formula & symmetry & system & functional & remark & result \\
\hline
HfZrO4 & No. 7 & substitutional tantalum on the hafnium site next to substitutional nitrogen on the oxygen site, polar orthorhombic phase, Hf and Zr in alternate (001) planes, charge 0, on the O site with 2 Hf at 2.13 to 2.25 Å and 2 Zr at 2.13 to 2.26 Å, atom: Zr with 6 O at 2.05 to 2.28 Å and 1 N at 2.12 Å, 2.1 Å from the defect & r²SCAN & - & QTAIM atomic charge of Zr in the ground state 2.63 e; shift in the QTAIM atomic charge of Zr from its value in the defect-free crystal -0.04 e \\
surface-hydroxylated m-ZrO2(-111) (4.5 OH_br/nm²) & - & surface Zr atom (bonded to 6 O, and to N of the adsorbate; 1.5 Å below the adsorbate-free surface's top heavy atom) beside the adsorbed product of the step O-Zr(C5H5)(NMe2)2* + O3 → O-Zr(C5H5)(NMe2)(NMeCH2-OOOH)* (earlier: ZrCp(NMe2)3 binds at O-H and loses NMe2 as HNMe2), adsorbed at an areal density of 0.75/nm² & r²SCAN on r²SCAN+rVV10 geometries & the product may have lower forms & atoms-in-molecules (AIM) charge on Zr in the ground state 2.63 e; net Bader charge of the core-ionized zirconium atom, core-hole charge included 2.67 e \\